{"formula": "third transition state in the aqueous cleavage of the Si-F bond of Si(OH)2F-F by acid hydrolysis with H3O⁺", "case": "3 further explicit waters, etchant at 1 mol/L, associative path; at this point: Si-F breaks and H transfer", "xc": "ωB97M-V/SMD//B3LYP-D4", "Si–F(leaving group) Wiberg bond index": 0.18, "charge of the central Si in Knizia's intrinsic atomic orbital scheme [e]": 1.99, "IAO atomic charge on the departing F atom [e]": -0.59}
{"formula": "first transition state in the aqueous cleavage of the Si-F bond of Si(OH)2F-F by OH⁻", "case": "3 further explicit waters, etchant at 1 mol/L, associative path; at this point: Si-O forms and H transfer", "xc": "ωB97M-V/SMD//B3LYP-D4", "Si–F(leaving group) Wiberg bond index": 0.56, "charge of the central Si in Knizia's intrinsic atomic orbital scheme [e]": 1.99, "IAO atomic charge on the departing F atom [e]": -0.63, "Wiberg bond order (WBO) of the forming silicon–oxygen bond": 0.22}